Crystal, Symmetry, Case, Theory, Remark, Result
free-standing (010) slab of polar orthorhombic (Pca21) ZrO₂ with 6 cation layers, -, "polar axis ∥ c, double-sided HCl adsorption at 1 per 27 Å² per face", one-shot HSE06 on r2SCAN+rVV10 orbitals and geometries, not checked against measurements, "surface energy γ (mean of both faces, relative to the crystal and free HCl at 0 K) 0.64 J/m²; excess energy over the bulk monoclinic (P21/c) polymorph and free HCl molecules at 0 K 240.3 meV per cation; energy of the uncleaved crystal above the bulk monoclinic phase (space group P21/c) 62.4 meV per cation; energy of adsorption on the initially bare film, per HCl (negative when energetically favoured) -1.858 eV"
clean (110) surface of tungsten, -, "surface W atom (bonded to 10 W, and to Al of the adsorbate; level with the adsorbate-free surface's top heavy atom; W-W 2.64 to 3.30 Å, W-adsorbate Al 2.70 Å; one of 2 alike) beside the adsorbed product of the step AlMe3 → AlMe2* + Me*, surface concentration Γ = 0.88 nm⁻²", r2SCAN ΔSCF on r2SCAN+rVV10 geometries, "its lab check passed, but had no case like this; the product may have lower forms", "W 4f7/2 XPS peak position on a Fermi-referenced binding-energy scale calibrated with one measured line 30.90 eV; XPS chemical shift of W 4f7/2 from the substrate component -0.49 eV; W 4f7/2 core-level shift excluding final-state screening, relative to the same line of the substrate -0.36 eV; screening component of the substrate-referenced tungsten 4f7/2 binding-energy shift -0.13 eV"
"bare, unpassivated (0001) surface of the α polymorph of Al₂O₃", -, "surface O atom (bonded to 5 Al; 2.1 Å below the adsorbate-free surface's top heavy atom) beside reacted trisilylamine (split into H8NSi3 (on Al and O) and H (on Al)), surface concentration Γ = 0.73 nm⁻²", PBEsol ΔSCF on r2SCAN+rVV10 geometries, "its lab check passed, but had no case like this; other products may be lower", "EB(O 1s) (adsorbate-free surface E_vac = 0, calibrated to one experimental line) 535.96 eV; XPS chemical shift of O 1s from the substrate component 0.49 eV"
"aqueous conversion of [MoO2(C3H3O4)2(H2O)] (distorted octahedral, singlet, ligand bound by 3 carboxyl O, protonated at carboxyl O ×2) to [MoO2(C3H3O4)(C3H4O4)(OH)] (octahedral, singlet, ligand bound by 3 carboxyl O, protonated at carboxyl O ×3)", -, "balanced by liquid water; ligand, in any protonation state: malonate", r2SCAN-D4/SMD//B3LYP-D4 with no outer waters, not checked against measurements, "standard Gibbs energy change (ΔG°, 25 °C) -4.5 kJ/mol"
antiperovskite Y₃TlC, -, relaxed using the r2SCAN functional, r2SCAN meta-GGA, "its Fermi surface is small, so slight doping could change this greatly", average carrier speed at the Fermi level 2.65 ×10⁵ m/s
gaseous ZrCl(OMe)2, -, name: chlorodimethoxozirconium, ωB97X-D3(BJ), -, distance between the zirconium and chlorine atoms 2.383 Å; r(Zr-O) (center to ligand) 1.911 Å; Cl–Zr–O interatomic angle 121 °; ∠O–Zr–O 119 °
an N vacancy near the interface of SiO2 on GaN(1-100), -, "3.4 Å into the GaN from interface 2, at a site bonded to 4 Ga, Fermi level at the VBM of GaN, against N2 molecules", HISS, one site in one model; not checked against measurements, formation energy of the defect with charge q = +3 -0.71 eV; formation energy of the defect with charge q = +2 0.26 eV; formation energy of the defect with charge q = +1 1.13 eV; formation energy of the defect with charge q = 0 4.59 eV; formation energy of the defect with charge q = -1 8.18 eV
cubic Ir, "Fm3̄m, No. 225", "C–vacancy complex, C coordinated by 5 Ir, vacancy formation energy included, C from CH₄ releasing H₂", r2SCAN+rVV10 on rescaled r2SCAN geometries, not checked against measurements, dissolution energy neglecting zero-point vibrations 4.68 eV; zero-point-corrected dissolution energy (zero-point term from r²SCAN) 4.12 eV
F-43m SiGe containing 2.2×10²⁰ cm⁻³ of Sb_Ge defects (0.926% of Ge sites), -, "periodically doped ordered alloy, neutral impurities, r2SCAN cell parameters from before doping, excluding SOC", TASK on r2SCAN geometries, the same calculation in HSE06 missed its lab check, calculated change in the gap between the host-like VBM and CBM on doping -0.016 eV
pair of neutral Cl and Sn atoms in vacuum, -, "pair energy minus the sum of the isolated-atom energies, lowest state found", scalar-relativistic LDA, not checked against measurements, E_int at R = 0.6 Å 904.6 eV; E_int at R = 0.7 Å 536.4 eV; E_int at R = 0.8 Å 323.7 eV; E_int at R = 0.9 Å 203.5 eV; E_int at R = 1 Å 132.7 eV; E_int at R = 1.1 Å 88.33 eV
InGaZnO₄ quenched into the amorphous state at 3 K ps⁻¹, -, "O atom (bonded to 3 In and 1 Ga; 3.02 Å from the defect) at an O vacancy (charge 0; the missing O was bonded to 2 In and 1 Zn; nearest metals In at 1.8 Å, In at 1.9 Å, Zn at 2.0 Å, Ga at 3.0 Å and Zn at 3.4 Å)", LAK on r2SCAN geometries, such values missed their lab check; a learned potential made the glass, C_Q(¹⁷O) 2.23 MHz
clean (0001) surface of Ru, -, "reaction MoF6 → MoF5* + F* (dissociative adsorption), surface cell area 1.01 nm²", r2SCAN+rVV10, -, ZPE(TS) − ZPE(adsorbed state) -0.02 eV; ΔZPE of the transition state relative to the separated reactants -0.02 eV; ZPE shift of the initial-state adsorption energy (before reaction) 0.01 eV; zero-point vibrational energy (ZPVE) correction to the reaction energy of the product relative to the separated reactants -0.02 eV
Cl-covered Si(001)-2×1, -, "reaction PH3(g) + Cl* → PH2* + HCl(g) (exchange with a surface group; the two bonds swap partners) at a surface Ge atom next to Si, 2.36 nm² cell", RPBE//r2SCAN+rVV10, not checked against measurements, "adsorption energy prior to reaction, negative for binding 0.06 eV; overall reaction energy, from separated reactants to separated products 0.29 eV; reaction energy to the adsorbed product state, referenced to the separated reactants, before desorption 1.34 eV"
a free-standing (100) film of 8 cation layers cut from rock salt (Fm-3m) MgO, -, bare, r2SCAN+rVV10, not checked against measurements, "effective coordination number (ECoN) of cation layer 1, counted from the surface (average of the two surfaces) 5.0; effective coordination number (ECoN) of cation layer 2, counted from the surface (average of the two surfaces) 6.0; effective coordination number (ECoN) of cation layer 3, counted from the surface (average of the two surfaces) 6.0; effective coordination number (ECoN) of cation layer 4, counted from the surface (average of the two surfaces) 6.0"
one B atom on free-standing monolayer h-BN with a single N vacancy, -, "the relaxed defect's two sides differ, and one is called the upper", r2SCAN+rVV10, "only between two bound sites, not for getting free; leaving the opening costs more; changing places with one of the sheet's atoms may be far easier", zero-point correction to the barrier to pass through the sheet from where it lands (from above) -0.02 eV
hydrolysis of the Si–O bond in the SiO₂ cluster model Si(OSiH₃)₂Cl-OSiH₃ by H2O in aqueous solution, -, "in neat water with 3 additional explicit waters, associative route", ωB97M-V/C-PCM//B3LYP-D4, this method missed its lab check; the change with temperature is unreliable, lg(k/s⁻¹) per bond from Eyring theory in pure H2O at 80 °C 0.2; lg(k/s⁻¹) per bond from Eyring theory in pure H2O at 160 °C 0.7
anatase-type TiO₂, -, "film with +0.5% equibiaxial strain in the (101) plane, C2/m symmetry, axes labeled as in undistorted anatase", r2SCAN+rVV10, not checked against measurements, unit-cell dimension a 3.763 Å; unit cell parameter b 3.794 Å; c 9.561 Å; V/Z 34.12 Å³; largest cell-angle deviation Δθ_max from 90° 0.4 °
homogeneous gas reaction in which Ir(CH₂CHCH₂)(CO)₃ and SiH₂Cl₂ swap ligands to yield IrCl(CO)₃ and SiH₂ClCH₂CHCH₂, -, -, r2SCAN-D4//ωB97X-D3(BJ), "not checked against measurements; part of the path wasn't followed, so the barrier may be higher", enthalpic barrier at 298 K from infinitely separated reactants along the singlet reaction path 112.4 kJ/mol
one hafnium atom on an unsupported 1H-WSe₂ monolayer with a pair of selenium vacancies stacked directly above one another in the two faces, -, -, r2SCAN+rVV10, this method missed its lab check, "E_bind at the most favourable binding site, free-atom reference, positive when bound 5.80 eV; energy at the penetration transition state, referenced to the free atom -2.71 eV; energy relative to bulk Hf at its deepest site 0.89 eV; energy relative to bulk Hf at the transition state for passing through 3.97 eV; energy of the lowest-energy site referenced to the adatom on the pristine sheet -4.02 eV; energy change from an adatom on the pristine sheet to the transition state for crossing the sheet -0.94 eV"
C at a Σ = 13 (510)[001] symmetric tilt GB in face-centred cubic Cu, -, one impurity atom per 0.98 nm², r2SCAN meta-GGA, not checked against measurements, "EFS^seg (interstitial site in bulk Cu, solute unmoved by the cleavage, negative = binding) -1.08 eV"
wurtzite-structure AlN containing 4.17 at.% lithium and 8.33 at.% titanium relative to total cations, -, "zero pressure, single Al₄₂Ti₄Li₂N₄₈ SQS realization, lowest switching path found with all atoms free to move independently, 48 f.u.", HSE06 on r2SCAN+rVV10 geometries, not checked against measurements, ferroelectric switching barrier 66.0 meV per formula unit
"Ru(EtCp)2 adsorbed on TiN(111), with a full layer of O in the places of the next N", -, "non-dissociative adsorption, θ = 0.68 nm⁻²", r2SCAN+rVV10, an idealized termination; a bond of the surface opens, "adsorption-induced deformation energy of the surface 1.65 eV; adsorbate preparation energy 0.35 eV; interaction energy (E_int) of the distorted fragments, adsorbate and surface -3.20 eV; change in nonlocal dispersion energy on adsorption -0.62 eV"
polar orthorhombic HfO₂ (space group Pca2_1) with 3.12% of the cations replaced by Gd and 3.12% by Ta, -, "stress-free, single Hf₃₀GdTaO₆₄ special quasirandom structure, collective polarization reversal through the Pbcm intermediate with oxygen crossing the cation planes", DFT-LDA, not checked against measurements, "ferroelectric switching barrier 158.7 meV per formula unit; ΔE between final and initial polarization states, E_final − E_initial, with dopants kept on their original sites 0.1 meV per formula unit; spontaneous polarization Ps (half the switched charge along c) 67.3 μC cm⁻²"
clean monoclinic HfO₂(1̄11) surface, -, "surface O atom (bonded to 2 Hf, and to Si of the adsorbate; 0.1 Å above the adsorbate-free surface's top heavy atom) beside reacted trisilylamine (split into SiH3 (on O) and H6NSi2 (on Hf)), surface concentration Γ = 0.76 nm⁻²", HSE06 ΔSCF on r2SCAN+rVV10 geometries, "its lab check passed, but had no case like this; other products may be lower", "EB(O 1s) (adsorbate-free surface E_vac = 0, calibrated to one experimental line) 536.60 eV; XPS chemical shift of O 1s from the substrate component 1.11 eV"
the second transition state in the aqueous cleavage of the Hf-O bond of HfF3-OSi(OH)3 (a cluster model of a silicate of Hf) by HF, -, "3 further explicit waters, etchant at 1 mol/L, a path on which the metal first binds the new group; at this point: H transfer", B3LYP-D4/C-PCM, -, Hf-O bond distance (bond to the leaving group) 2.061 Å; imaginary frequency magnitude 52 cm-1
reaction Ni(CH2CHCH2)(Cp)* + O* → Ni(cyclo[CCHCHCHCH])(CH2CHCH2)* + OH* on Ni(111), -, -, optB88-vdW//rev-vdW-DF2, the same calculation in rev-vdW-DF2 missed its lab check; a lower minimum lies just before the saddle, energy barrier measured from the isolated adsorbed reactants 1.04 eV
RuAl, Pm-3m, "W on Ru's site at the antiphase boundary on (110), with a shift of 1/2[1-11], after sliding sideways from the ideal structure", PBEsol on r2SCAN geometries, not checked against measurements; the reference site may not be converged, segregation energy at the site closest to the fault plane (negative = bound) -0.387 eV
single Cl atom inserted into amorphous Ta₃₆Si₁₄N₅₀, -, "in one cell, at the highest saddle of the easiest endless path, with nearby atoms Si 2.12, N 2.29, Ta 2.45, Ta 2.85, Ta 3.09 Å away, without zero-point energy", RPBE on rescaled r2SCAN geometries, "not checked against measurements; the glass itself settled at a site, which makes this unsure; for H in metallic glasses such barriers are mostly above the measured ones; a learned potential made the glass", diffusivity activation energy (Ea) 3.75 eV
cubic Ta, "Im3̄m, No. 229", "compression ∥ [111], all other σij = 0", r2SCAN meta-GGA, -, stiffness of the softest long-wavelength acoustic mode at 8% compressive strain 33.3 GPa
amorphous In-Ga-Zn oxide (In:Ga:Zn = 1:3:2), -, "O atom (bonded to 1 In, 2 Ga and 1 Zn; 2.58 Å from the defect) at an O vacancy holding one H (charge +1; as H on metal; the missing O was bonded to 1 In and 3 Ga; nearest metals Ga at 1.6 Å, Ga at 2.3 Å, In at 2.4 Å, Ga at 2.5 Å and Ga at 3.1 Å)", r2SCAN meta-GGA, "not checked against measurements; a learned potential made the glass; without the cell's charged background, about 0.2 eV higher per unit of positive charge; with the core hole its sign may differ", "O 1s binding energy shift in the initial-state approximation, relative to the O mean in the pristine film 0.54 eV; O 1s binding energy shift in the initial-state approximation, relative to the same atom without the defect 0.20 eV"
"amorphous mixed oxide of indium, gallium and zinc in the atomic proportions 1:1:2", -, "O atom (neighbours Zn at 1.88 Å (which has 3 O), Zn at 1.98 Å (4 O), Zn at 2.07 Å (4 O), In at 2.17 Å (6 O); 3.48 Å from the defect) at an O vacancy holding one H (charge -1; as H on metal; the missing O was bonded to 2 In and 2 Zn; nearest metals In at 1.7 Å, Zn at 1.9 Å, Zn at 2.0 Å, Zn at 2.6 Å and Zn at 3.3 Å)", LAK on r2SCAN geometries, "such values missed their lab check; a learned potential made the glass; it may ionize in a larger cell; metals trap two of the electrons, and in HSE06 such forms are almost never as stable as charge +1; includes a lasting rearrangement of the glass", C_Q(¹⁷O) 1.78 MHz; electric field gradient asymmetry parameter 0.42
zincblende AlP, -, "B dopant on an Al site (B_Al), chemical potentials referenced to the elemental phases", rev-vdW-DF2 with HSE06 band edges, not checked against measurements, energy of defect formation with the Fermi level at the gap centre 1.74 eV; most stable charge state with the Fermi level at midgap 0.00 e